DFT results

1. Ca₃Rh₄P₄ (calcium rhodium phosphide) (I4̄3m): DFT-r2SCAN volume 18 A^3/atom
2. Gd-Ir-In compound GdIrIn (P6̄2m): DFT-r2SCAN elastic stiffness C11 164 GPa, elastic stiffness C12 98.0 GPa, elastic stiffness C13 96.2 GPa, elastic stiffness C33 144 GPa, elastic stiffness C44 48.5 GPa